SiH(CH3)3* dissociation into SiH(CH3)2* and CH3* on Mo(110) with 2.9 preadsorbed (CH3)3CN per nm² (1.75 nm² cell) was studied in RPBE//rev-vdW-DF2 (remark: only an estimate, as no saddle converged), where its transition-state level on the energy profile, with the gas-phase reactant as zero equals 2.78 eV.
the reaction Ir(CH2CHCHCH2)(Cp)* → Ir(CH2CHCHCH2)* + (Cp)* on Ir(111) precovered with 5.6 CO per nm² (1.61 nm² cell) was studied in RPBE//rev-vdW-DF2 (remark: any barrier to entering the layer is left out; the saddle is mainly another motion than the bond's breaking), where its transition-state level on the energy profile, with the gas-phase reactant as zero equals 2.38 eV.
Within RPBE//rev-vdW-DF2, the bond-breaking step CH3OH* → CH3* + OH* on Ru(10-15) with a pre-adsorbed (EtCp) layer of 1.8 nm⁻² (1.69 nm² cell) (remark: any barrier to entering the layer is left out; only an estimate, as no saddle converged) is found to have a transition-state level on the energy profile, with the gas-phase reactant as zero of 0.68 eV.